Simulation summary

We ran r²SCAN+D3(BJ)-ATM on Rh at the Ge position (Rh_{Ge}) in Ag2GeS3 in Cm, #8 (1 out of 6) and found that its theoretical highest occupied to lowest unoccupied eigenvalue gap is 0.000 eV.
When S at the F position (S_{F}) (3-fold site) in Cd2KF5 in Immm, #71 (1 out of 20) is calculated with PBEsol, the ΔE_sub is 4.7 eV.
We ran SCAN+rVV10 on the (111) surface of Y6Al2N in Fm-3m (21.9 Å film) and found that its work function Φ is 3.6 eV.
We ran PBEsol on VInF3 in C2/m and found that its average volume per atom is 18 Å³ per atom.
We ran PBEsol on the (001) facet of orthorhombic TlO4Cl (7.5 Å slab) and found that its surface energy per unit area is 0.1 J/m^2.
When the (110) facet of ordered PdIn0.5Al0.5 in P4/mmm, #123 (13.0 Å slab) is calculated with HSE06 (remark: doubtful), the density of electronic states g(E) within roughly 0.2 eV on either side of the Fermi level is 0.285 states/eV per atom.
When AlAg2Pd2 in I4/mmm, #139 is calculated with MS0 (remark: doubtful: it includes the strain energy of another functional's geometry), the formation enthalpy is -0.5 eV/atom.
When Au5Fe in C2/m, #12 is calculated with SCAN+rVV10 (remark: doubtful: it includes the strain energy of another functional's geometry), the formation enthalpy is 0.0 eV/atom.
When neutral Zn on the Al site (Zn_{Al}) in AlZn2Ag4 in Cmmm, #65 (calculated in a cell of 28 atoms) is calculated with HISS (remark: doubtful), the density of electronic states g(E) within roughly 0.4 eV on either side of the Fermi level is 0.223 states/eV per atom.
We ran PBEsol on a neutral Cu-site vacancy (V_{Cu}) in Cu2UBa2S5 in C2/m, #12 (calculated in a cell of 30 atoms) and found that its net magnetic moment of the simulation cell (spin only) is 5 μ_B and its largest atomic spin magnetic moment is 1.570 μ_B.
We ran PBEsol+DMFT on Ga at the Sb position (Ga_{Sb}) (6-fold site) in kagome V3KSb5 (1 out of 15) and found that its largest long-lived d-shell local moment in the paramagnetic state is 0.306 μ_B and its largest instantaneous d-electron local moment is 1.905 μ_B.
We ran HLE17 on the (010) facet of PdCs2Sb2 in Cmcm, #63 (15.1 Å slab) and found that its conduction band minimum below the vacuum level is 1.8 eV.
We ran PBEsol on neutral Ca on the La site (Ca_{La}) in FeLaCa2O6 in R-3, #148 (calculated in a cell of 40 atoms) (remark: not the ground state) and found that its net magnetic moment of the simulation cell (spin only) is 13 μ_B and its largest atomic spin magnetic moment is 2.302 μ_B.
We ran LDA on a (10-11) film of AlP3 (about 10 Å thick, with In for the outermost Al) and found that its ionization energy is 4.3 eV.
We ran r2SCAN on a neutral Pd-site vacancy (V_{Pd}) (12-fold site) in BiPd5Mn in P4/mmm, #123 (28-site supercell, all Δμ = 0 relative to the elemental phases) and found that its defect formation enthalpy ΔHf is 1.6 eV.
We ran r2SCAN on Co substituting for Os in α-OsP4 in P21/c (1 in 6) and found that its lattice constant a is 4.712 Å, its cell parameter along the b axis is 4.697 Å, its cell length c is 7.047 Å, its mean dopant–neighbour distance over the 6 closest atoms is 2.338 Å and its lattice volume change on a per-atom basis is -0.954 %.